2H-WSe2 [P63/mmc], +1.6% uniaxial strain along [1-100], other dimensions held | GFN1-xTB (tight binding) | E(ε) − E(0): 2.649 meV atom⁻¹ | uniaxial normal stress (compression negative): 2.737 GPa